Simulation summary

[ωB97M-V without VV10//ωB97X-D3(BJ)] gaseous LaCl3(CO), name: carbonyltrichlorolanthanum: net dipole moment = 0.54 D
[ωB97M-V without VV10//ωB97X-D3(BJ)] gaseous SbCl3(NMe3), name: trichloro(trimethylamine)antimony: net dipole moment = 6.49 D
[ωB97X-D3(BJ)] gaseous WH2Br3: net dipole moment = 0.55 D
[scalar-relativistic r²SCAN] Hf + Hg system (two neutral atoms in free space), lowest electronic state found, positive when Hg carries the partial positive charge: dipole moment μ at an interatomic distance of 1 Å = -1.79 D, dipole moment μ at an interatomic distance of 1.1 Å = -1.50 D, dipole moment μ at an interatomic distance of 1.2 Å = -1.84 D, dipole moment μ at an interatomic distance of 1.3 Å = -2.50 D, dipole moment μ at an interatomic distance of 1.4 Å = -3.08 D, dipole moment μ at an interatomic distance of 1.5 Å = -3.49 D